DFT results

O_i near the SiO2/Si0.5Ge0.5(001) interface, Si0.5Ge0.5 strained to Si, 0.8 Å into the Si0.5Ge0.5 from interface 2, bonded to 2 Si at charge 0, bonded to 2 Si at charge -2, Fermi level at the VBM of Si0.5Ge0.5, against O2 molecules by HISS (remark: one site in one model; the defect moves or rebonds away from this site; not converged with the cell's size; not checked against measurements) -> formation energy (q = 0) -4.38 eV
adsorbed HCOO on Ir(111) with preadsorbed CO at 3.9 per nm², slab cell with a surface area of 1.03 nm² by RPBE//rev-vdW-DF2 (remark: the same calculation in rev-vdW-DF2 missed its lab check on clean surfaces) -> formation energy (gas-phase references: H2O, CH4, H2) 2.32 eV, shift in adsorption energy vs. the clean surface (positive if weaker) 0.29 eV
CH3CH2O on Mo(110) at an initial Cp coverage of 2.3 nm⁻², slab cell with a surface area of 1.75 nm² by r²SCAN+rVV10//rev-vdW-DF2 (remark: the same calculation in rev-vdW-DF2 missed its lab check on clean surfaces) -> formation energy (gas-phase references: CH4, H2O, H2) 0.07 eV
substitutional Al on the Ga site near the interface of Al2O3 on GaN(0001), 3.5 Å into the GaN from interface 1, the Ga face, (0001), of GaN against Al2O3, at a site bonded to 4 N, Fermi level at the VBM of GaN, against fcc Al and α-Ga by HSE06 hybrid DFT (remark: one site in one model; a hybrid's energy for a metal is a doubtful reference; not checked against measurements) -> formation energy (q = 0) -1.83 eV
chlorine interstitial defect in a-Ga-Zn-O, Ga/Zn = 5/1, site-averaged, Fermi level at the conduction band minimum (n-type limit), ½Cl2 reference by DD-PBE0 (remark: a learned potential made the glass; not checked against measurements) -> defect formation energy, q = -1 -1.76 eV
Ni(tmeda)(CH3)Cl adsorbed on Al-terminated NiAl(100), tmeda: tetramethylethylenediamine by r²SCAN+rVV10//rev-vdW-DF2 (remark: the same calculation in rev-vdW-DF2 missed its lab check; a bond is so stretched that an adsorbate may be little more than its pieces) -> formation energy referenced to solid Ni and gas-phase CH4, NH3, HCl and H2 3.22 eV
near-interfacial H_i defect in a heterostructure of HfO2/SiO2 on Si0.75Ge0.25(001) epitaxially strained to Si, 3.7 Å into the Si0.75Ge0.25 from interface 1, the upper (001) face of Si0.75Ge0.25 against SiO2, bonded to 2 Si at charge +1, bonded to 1 Si at charge -1, Fermi level at the VBM of Si0.75Ge0.25, against H2 molecules by HISS (remark: one site in one model; not checked against measurements) -> formation energy (q = +1) 0.88 eV, formation energy (q = 0) 1.63 eV, formation energy (q = -1) 2.47 eV
CoH(PF3) adsorbed on CoSi2(110) exposing both Co and Si atoms by r²SCAN+rVV10//rev-vdW-DF2 (remark: the same calculation in rev-vdW-DF2 missed its lab check) -> E_form using solid Co and HF, PH3 and H2 gases as references -3.78 eV
Al(N(CH3)2)(EtCp) adsorbed on Al-terminated Ni2Al3(10-11) by RPBE//rev-vdW-DF2 (remark: the same calculation in rev-vdW-DF2 missed its lab check) -> E_form using solid Al and CH4, NH3 and H2 gases as references 9.42 eV
adsorbed SiH on Si-terminated Mo3Si(110) carrying 5.9 pre-adsorbed O per nm², slab cell with a surface area of 1.35 nm² by optB88-vdW//rev-vdW-DF2 (remark: the same calculation in rev-vdW-DF2 missed its lab check on clean surfaces) -> reaction energy of formation from gaseous SiH4 and gaseous H2 -0.38 eV
SiH3SiH2SiH2 adsorbed on Ni/Si-terminated NiSi(010) (axes b < a < c) by RPBE//rev-vdW-DF2 (remark: the same calculation in rev-vdW-DF2 missed its lab check; an adsorbate has partly split) -> reaction energy of formation from gaseous SiH4 and gaseous H2 -0.75 eV
Mo(CH3C(CH2)(CH3)N)((CH3)3CN) adsorbed on Si-terminated Mo5Si3(110) by r²SCAN+rVV10//rev-vdW-DF2 (remark: the same calculation in rev-vdW-DF2 missed its lab check) -> E_form using solid Mo and CH4, NH3 and H2 gases as references 4.88 eV
cyclo[CH2CH2CH2CH2CH] species on the Al-terminated (110) face of D0₂₃-ZrAl3 by RPBE//rev-vdW-DF2 (remark: the same calculation in rev-vdW-DF2 missed its lab check) -> reaction energy of formation from gaseous CH4 and gaseous H2 4.89 eV
Pt(CH3)3Cp adsorbed on Pt(111) by rev-vdW-DF2 (remark: this method missed its lab check) -> formation energy (against Pt(CH3)3Cp(g)) -1.28 eV, formation energy relative to Pt(s), CH4(g) and H2(g) 8.06 eV
atomic O on AlCl-precovered (6.6 nm⁻²) Al/Co-terminated CoAl(110), slab cell with a surface area of 0.91 nm² by optB88-vdW//rev-vdW-DF2 (remark: the same calculation in rev-vdW-DF2 missed its lab check on clean surfaces) -> reaction energy of formation from gaseous H2O and gaseous H2 -0.81 eV, shift in adsorption energy vs. the clean surface (positive if weaker) 0.11 eV
O vacancy near the interface of an amorphous HfO2 layer on a WS2 monolayer, 3-coordinate site (bonded to Hf) in a-HfO2, 1.6 Å away from interface 2, electron chemical potential at the single-layer WS2 VBM, O2 molecules as reservoir by HSE06+D3(BJ) (remark: one site in one model; not checked against measurements) -> formation energy (q = 0) 6.01 eV
near-interface Al_Zr in an a-ZrO2/a-Al2O3 stack, 4.7 Å into the amorphous ZrO2 from interface 1, at a site bonded to 6 O, Fermi level at the VBM of amorphous ZrO2, against fcc Al and hcp Zr by HSE06 hybrid DFT (remark: one site in one model; not converged with the cell's size; a hybrid's energy for a metal is a doubtful reference; not checked against measurements) -> formation energy (q = +1) 3.07 eV
interstitial O near the interface of HfO2 on Si(001), 0.7 Å into the Si from interface 1, the upper (001) face of Si against HfO2, bonded to 2 Hf + 1 Si at charge 0, bonded to 3 Hf at charge -2, Fermi level at the VBM of Si, against O2 molecules by r2SCAN meta-GGA (remark: one site in one model; the defect moves or rebonds away from this site; not checked against measurements) -> formation energy (q = 0) -4.16 eV
RuH2 adsorbed on RuAl(110) exposing both Al and Ru atoms by optB88-vdW//rev-vdW-DF2 (remark: the same calculation in rev-vdW-DF2 missed its lab check; some starts fell apart, so it may be short-lived) -> formation energy relative to Ru(s) and H2(g) 0.83 eV
near-interface W_Ga in an a-Al2O3/a-InGaZnO4 stack, 0.6 Å into the amorphous InGaZnO4 from interface 2, at a site bonded to 5 O, Fermi level at the VBM of amorphous InGaZnO4, against bcc W and α-Ga by HISS (remark: one site in one model; an unsure charge correction; a hybrid's energy for a metal is a doubtful reference; not checked against measurements) -> formation energy (q = +2) -6.37 eV
Hf(CH2)(CH3) adsorbed on Si-terminated HfSi(210) (axes b < c < a) by r²SCAN+rVV10//rev-vdW-DF2 (remark: the same calculation in rev-vdW-DF2 missed its lab check) -> formation energy relative to Hf(s), CH4(g) and H2(g) 1.08 eV
SiH2CH3 adsorbed on Si-terminated tetragonal MoSi2(112) precovered with 3.6 (Cp) per nm², slab cell with a surface area of 1.65 nm² by rev-vdW-DF2 (remark: this method missed its lab check on clean surfaces; the layer rearranges into a higher form than its reference, and a lower one may exist; the search may have missed a lower arrangement of the layer) -> formation energy (gas-phase references: CH4, SiH4, H2) 0.17 eV
Co(PF3)4* on Co/Si-terminated CoSi(100) precovered with 5.1 P*/nm², slab cell with a surface area of 1.56 nm² by r²SCAN+rVV10//rev-vdW-DF2 (remark: the same calculation in rev-vdW-DF2 missed its lab check on clean surfaces; the surface itself rearranges; the slab's lower magnetic state isn't used) -> E_form using solid Co and HF, PH3 and H2 gases as references -8.29 eV
adsorbed NH2NH on Rh(111) with preadsorbed PF3 at 3.0 per nm², slab cell with a surface area of 1.01 nm² by r²SCAN+rVV10//rev-vdW-DF2 (remark: the same calculation in rev-vdW-DF2 missed its lab check on clean surfaces; the slab's lower magnetic state isn't used) -> reaction energy of formation from gaseous NH3 and gaseous H2 0.29 eV, shift in adsorption energy vs. the clean surface (positive if weaker) -0.13 eV
Pt(CH3)3Cp adsorbed on Si-terminated PtSi(011) (axes b < a < c) precovered with 3.8 CH3 per nm², slab cell with a surface area of 1.58 nm² by optB88-vdW//rev-vdW-DF2 (remark: the same calculation in rev-vdW-DF2 missed its lab check on clean surfaces) -> formation energy (against Pt(CH3)3Cp(g)) -1.78 eV
adsorbed SiH2Cl on Si-terminated NbSi2(10-12) carrying 6.5 pre-adsorbed Br per nm², slab cell with a surface area of 1.53 nm² by RPBE//rev-vdW-DF2 (remark: the same calculation in rev-vdW-DF2 missed its lab check on clean surfaces; the surface itself rearranges) -> formation energy (gas-phase references: SiH4, HCl, H2) 0.23 eV, shift in adsorption energy vs. the clean surface (positive if weaker) 1.25 eV
Cu(P(CH3)3)Cp adsorbed on Al-terminated θ-CuAl2(001) precovered with 15.9 Al per nm², slab cell with a surface area of 1.83 nm² by optB88-vdW//rev-vdW-DF2 (remark: the same calculation in rev-vdW-DF2 missed its lab check on clean surfaces) -> formation energy (against Cu(P(CH3)3)Cp(g)) -2.09 eV, shift in adsorption energy vs. the clean surface (positive if weaker) -0.16 eV
Ge vacancy near the SiO2/strained Si0.75Ge0.25(110) interface (in-plane lattice parameter of Si), d = 8.7 Å into Si0.75Ge0.25, interface 1, 2 Ge + 2 Si neighbours bonded to the site, E_F at VBM of Si0.75Ge0.25, Ge reference by r2SCAN meta-GGA (remark: one site in one model; not checked against measurements) -> formation energy (q = +2) 4.20 eV, formation energy (q = +1) 3.74 eV, formation energy (q = 0) 3.48 eV, formation energy (q = -1) 3.73 eV, formation energy (q = -2) 4.37 eV, formation energy (q = -3) 5.30 eV
interstitial O near the interface of amorphous Al2O3 on amorphous SiO2, 2.0 Å into the amorphous Al2O3 from interface 1, bonded to 1 Al + 1 O at charge +1, bonded to 3 Al at charge -2, Fermi level at the VBM of amorphous Al2O3, against O2 molecules by HISS (remark: one site in one model; includes a wider rearrangement of the stack; not converged with the cell's size; not checked against measurements) -> formation energy (q = 0) 0.60 eV
interstitial oxygen close to the interface of Al2O3 with the (0001) face of 4H-SiC, 5.0 Å into the 4H-SiC from interface 2, the C face, (000-1), of 4H-SiC against Al2O3, bonded to 1 C + 2 Si at charge +2, bonded to 3 Si at charge -2, Fermi level at the VBM of 4H-SiC, against O2 molecules by r2SCAN meta-GGA (remark: one site in one model; involves a charge that breaks a bond of the interface's own; not checked against measurements) -> formation energy (q = -1) 2.57 eV
interstitial oxygen near the interface between amorphous Al2O3 and the underlying amorphous InGa3Zn2O8, 5.8 Å into the amorphous InGa3Zn2O8 from interface 1, bonded to 1 O at charge +2, bonded to 1 Ga + 2 In + 1 Zn at charge -2, Fermi level at the VBM of amorphous InGa3Zn2O8, against O2 molecules by r2SCAN meta-GGA (remark: one site in one model; the defect moves or rebonds away from this site; its depth differs with its charge; not checked against measurements) -> formation energy (q = -1) 1.71 eV, formation energy (q = -2) 2.02 eV
SiH3 adsorbed on Ru(10-15) precovered with 2.4 Me-amd per nm², 1.69 nm² cell, Me-amd: N,N'-dimethylacetamidinate by r²SCAN+rVV10//rev-vdW-DF2 (remark: the same calculation in rev-vdW-DF2 missed its lab check on clean surfaces; an adsorbed state may be short-lived) -> reaction energy of formation from gaseous SiH4 and gaseous H2 -2.59 eV